Computed values

compound & space group & system & functional & remark & result \\
\hline
c-elemental silicon & - & complex formed by substitutional Au and a vanadium interstitial, total magnetic moment 1 μB for q = +1 and 2 μB for q = 0 & HSE06 hybrid DFT & may be a broken-symmetry spin state & offset ΔQ of the potential energy curve minima for charge states +1 and 0 1.53 amu^½ Å; largest shift in atomic position between the relaxed +1 and 0 charge states 0.08 Å \\
HCOOH* → HCO* + OH* on (CH$_{3}$)$_{3}$CN-precovered Mo(321) (3.0 (CH$_{3}$)$_{3}$CN/nm²) & - & slab area 1.67 × 10⁻¹⁴ cm² per cell & optB88-vdW//rev-vdW-DF2 & the same calculation in rev-vdW-DF2 missed its lab check on clean surfaces' barriers; the layer rearranges into a lower form than its reference; the layer has a lower arrangement that the search missed; counts from the reactant's rearranged layer; the top may be too high, as its layer is in a higher form than the reactant's; the search may have missed a lower arrangement of the layer & activation energy (E$_{a}$) relative to the adsorbed reactant state 0.36 eV \\
GaF$_{3}$ (01$\bar{1}$2) facet at its site of sixfold coordination & - & ligand transfer F* + SiCl2(CH3)2 → Cl* + SiFCl(CH3)2, which hands Cl to a top Ga atom (originally bonded to 6 F), periodic surface cell, 2.01 nm² in area & HSE06-D3(BJ)//r²SCAN+rVV10 & not checked against measurements & adsorption energy of the unreacted molecule (negative = exothermic) -0.99 eV; net reaction energy including product desorption, relative to the separated reactants -0.68 eV; reaction energy from the separated reactants to the adsorbed products, before desorption -1.83 eV; energy change on desorption of the gaseous product 1.14 eV \\
surface step SiIN(C(CH$_{3}$)(NCH$_{3}$))(CH$_{3}$)* → Me-amd* + SiI* on the Ni/Si-terminated NiSi(010) surface (axes b < a < c) & - & Me-amd: N,N'-dimethylacetamidinate & optB88-vdW//rev-vdW-DF2 & the same calculation in rev-vdW-DF2 missed its lab check; the barrier may be too low, as DFT didn't follow the whole path & activation energy (E$_{a}$) relative to the adsorbed reactant state 0.22 eV \\
(101) surface of α-cristobalite SiO$_{2}$ with 4.9 Q³ silanols/nm² & - & band of the bend of OH bonded to Al (mixed with the symmetric Al-O stretch of OH bonded to Al; skeletal bend at Al bonded to four O; the higher in wavenumber of 2 such; one mode per cell) at the reacting site before the step Al-O-H* + HfCl4 → Al-O-HfCl3* + HCl (earlier: AlMe3 monomer binds at O-H and loses Me as CH4, then H2O replaces the grafted group's Me with OH, releasing CH4 (twice)), computational cell 1.6 nm² in area & rev-vdW-DF2 & such values missed their lab check in r2SCAN+rVV10; less sure, as it couples to atoms that were held & harm. freq. 786 cm^-1 \\
alpha-Al2O3 & R-3c & Zr on Al's site next to Zr on Al's site, in its lowest form at each charge & r2SCAN meta-GGA & the spin is unsure; not checked against measurements & E(+/0) - E$_{VBM}$ 4.79 eV; ∂(ε(+1/0) − E$_{VBM}$)/∂P 6 meV/GPa; d[E$_{C}$ − ε(+1/0)]/dP 44 meV/GPa \\
HBr at the mono-H-terminated Ge(110) surface, one H per topmost Ge & - & non-dissociative adsorption, θ = 0.74 nm⁻² & RPBE-D3//r²SCAN+rVV10 & not checked against measurements & adsorption energy, negative when adsorption is favourable -0.18 eV \\
a bilayer of MoSiGeN4 (N-Si-N-Mo-N-Ge-N from the bottom) on MoSiGeN4 (N-Ge-N-Mo-N-Si-N from the bottom) in AbBcBbA AbBcBbA stacking & - & sites lettered from the bottom, anions in capitals & HSE06-D3(BJ) on r²SCAN+rVV10 geometries & not checked against measurements; sensitive to the layer spacing, which this method didn't relax & ΔE w.r.t. AbBcBbA BcCaCcB stacking 95.20 meV per unit cell \\
amorphous multicomponent oxide with In, Ga and Zn cations in a mole ratio of 4:1:1 & - & 48 In atoms, quenched structure 5, no defects & HSE06 on r²SCAN geometries & such values missed their lab check, which had only other elements; a learned potential made the glass & mean absolute ¹¹⁵In quadrupolar coupling constant C_Q over all sites 215 MHz; mean absolute value of C_Q (e²qQ/h) for ¹¹⁵In in the 20 InO5 polyhedra 254 MHz; mean absolute value of C_Q (e²qQ/h) for ¹¹⁵In in the 28 InO6 polyhedra 188 MHz \\
7 at.% F-doped silica glass (SiOF) modeled as Si$_{36}$F$_{8}$O$_{68}$ & - & reaction Si-F + H2S → Si-SH + HF of one molecule with one Si-F bond, at one 1.58 Å bond picked for a low transition state and for a low product, with the attacked Si bonded to 1 F and 3 O, and the leaving F to 1 Si & rev-vdW-DF2 on r²SCAN+rVV10 geometries & not checked against measurements; the glass is a bond-switching model & reactant complex energy with respect to the isolated molecule and the empty glass -0.38 eV \\
Sc(acac)3 adsorbed on Al/Sc-terminated Al3Sc(111) precovered with 15.3 Al per nm² & - & 2.03 nm² cell, acac: acetylacetonate & rev-vdW-DF2 & the surface itself rearranges; an adsorbed state may be short-lived & adsorbate Sc–C bond length 2.68 Å \\
HfSSe-on-SnS$_{2}$ bilayer, AbC AbC stacked, with the HfSSe layer ordered Se-Hf-S upward & - & stacking sequence read from the bottom up, capital letters denote anions, lattice-matched by strain & DFT-LDA & not checked against measurements & theoretical band gap 0.39 eV \\
alpha-gallia & No. 167 & Pt$_{i}$ & G0W0 from r²SCAN + r²SCAN relaxation energies & a lower state may be missing; spin-orbit coupling matters here, and is left out; less sure for a partly filled d or f shell; an unsure finite-size correction; a charge may not be stable; the host's gap may be too narrow; not converged with the cell's size; not checked against measurements & E(3+/2+) - E$_{VBM}$ 2.80 eV \\
amorphous multicomponent oxide with In, Ga and Zn cations in a mole ratio of 1:1:4 & - & Zn atom (bonded to 4 O at 1.93 to 2.09 Å) (the higher in coupling of 2 such), quenched structure 6, no defects & r2SCAN meta-GGA & such values missed their lab check; a learned potential made the glass & ⁶⁷Zn C_Q 15.9 MHz; electric-field-gradient (EFG) asymmetry η 0.82 \\
Ru(CO)$_{5}$ on O/Ru(0001) at an O precoverage of 5.0 atoms/nm² & - & slab area 1.59 × 10⁻¹⁴ cm² per cell & optB88-vdW//rev-vdW-DF2 & the same calculation in rev-vdW-DF2 missed its lab check on clean surfaces; a ligand is bound by another atom than usual; an adsorbed state may be short-lived; it may split as it lands & coverage-induced change in adsorption energy from the clean surface (positive if weaker) 0.92 eV \\
hydrated OH⁻ cleaving the Ge-Ge bond of Ge(OGeH$_{3}$)$_{2}$(GeH$_{3}$)-GeH$_{3}$, a cluster model of Ge under its native oxide & - & 3 additional explicit H₂O, etchant at 1 mol L⁻¹, associative reaction path & PBE0-D3(BJ)/SMD//B3LYP-D4 & this method missed its lab check; ωB97M-V's barriers for Ge and SiGe are far above those from measured etch rates & free energy of activation ΔG$_{act}$ (25 °C, max. rise from reactants or any prior minimum) 71.8 kJ/mol; log10 k (Eyring, per bond, k in s⁻¹, 25 °C, 1 M etchant) 0.2 \\
amorphous multicomponent oxide with In, Ga and Zn cations in a mole ratio of 5:1:3 & - & O atom (neighbours Ga at 1.84 Å (which has 4 O), Zn at 1.94 Å (4 O), Zn at 2.20 Å (5 O), Zn at 2.40 Å (5 O); 3.26 Å from the defect) at an O vacancy (charge +2; the missing O was bonded to 2 In and 2 Zn; nearest metals Zn at 2.4 Å, In at 2.6 Å, Zn at 2.6 Å, In at 2.7 Å and In at 3.3 Å) & r2SCAN meta-GGA & not checked against measurements; a learned potential made the glass; includes a lasting rearrangement of the glass; without the cell's charged background, about 0.2 eV higher per unit of positive charge; with the core hole its sign may differ & O 1s binding energy shift without final-state effects, relative to the O average in the defect-free film -0.15 eV; initial-state oxygen 1s core-electron binding energy minus that of the same atom without the defect 0.38 eV \\
a single Co adatom at a B step (with a triangular microfacet) of Zr(0001) & - & - & r²SCAN+rVV10 & functionals disagree on its spin; the slab's magnetism may be an artefact & step attachment energy at the ascending step edge, relative to the terrace (negative if bound to the step) -0.699 eV \\
single Br atom on free-standing monolayer 1H-MoS$_{2}$ with two S vacancies, one per face, as close together as possible & - & at the penetration transition state & r²SCAN+rVV10 & bonds of the sheet break open; new bonds form within the sheet & highest harmonic wavenumber of the guest with the sheet frozen 262 cm^-1; harmonic frequency of the adsorbate's 2nd highest mode (frozen substrate) 249 cm^-1 \\
amorphous multicomponent oxide with In, Ga and Zn cations in a mole ratio of 1:4:1 & - & Ga atom (bonded to 5 O at 1.85 to 1.97 Å), quenched structure 4, no defects & HSE06 on r²SCAN geometries & such values missed their lab check; a learned potential made the glass & ⁷¹Ga C_Q 13.8 MHz \\
zinc-blende gallium(III) antimonide & - & W$_{Ga}$, charge state +1, 2 unpaired electrons, free-carrier scattering neglected & PBEsol (partly with r²SCAN force constants) + T-matrix and Boltzmann transport & the same calculation in r2SCAN missed its lab check on dopants that give free carriers; the defect's scattering is probably a little low; leaves out scattering by the defect's spin or reorientation; the host's gap nearly or wholly closes in this functional & defect density threshold for 10% suppression of κ$_{ph}$ at room temperature 4.7e+18 cm⁻³; defect density threshold for 50% suppression of κ$_{ph}$ at room temperature 8.7e+19 cm⁻³ \\
gaseous Hacac & - & name: acetylacetone (enol) & binary-encounter-Bethe (BEB) theory on G0W0 levels//ωB97X-D3(BJ) & not checked against measurements & total cross section for ionization by electron impact at 10 eV 0.108 Å²; total cross section for ionization by electron impact at 12 eV 0.556 Å²; total cross section for ionization by electron impact at 15 eV 1.58 Å²; total cross section for ionization by electron impact at 20 eV 4.75 Å²; total cross section for ionization by electron impact at 30 eV 9.80 Å²; total cross section for ionization by electron impact at 50 eV 14.4 Å² \\
AuAl2 & Fm-3m & free-standing 3.12 nm thick (111) film, 27 atomic layers, both faces Al-terminated and cut 0.87 Å above the next Au layer, 300 K, current along [1-21] & PBEsol + non-self-consistent spin-orbit coupling on rescaled r²SCAN geometries & not checked against measurements & ballistic conductance per unit width 22.7 G₀/nm; ballistic Landauer conductance per cross-sectional area G/A 0.564 ×10¹⁵ S/m²; ballistic conductance per unit area relative to bulk 0.816; conductivity relative to bulk at the same constant relaxation time 0.616 \\
amorphous multicomponent oxide with In, Ga and Zn cations in a mole ratio of 2:1:3 & - & Zn atom (bonded to 5 O; to 6 O without the defect; 2.38 Å from the defect) at an O vacancy (charge +2; the missing O was bonded to 2 In and 2 Zn; nearest metals Zn at 2.1 Å, In at 2.3 Å, In at 2.3 Å, Zn at 2.4 Å and Zn at 3.5 Å) & LAK on r²SCAN geometries & such values missed their lab check; a learned potential made the glass & ⁶⁷Zn C_Q -22.4 MHz \\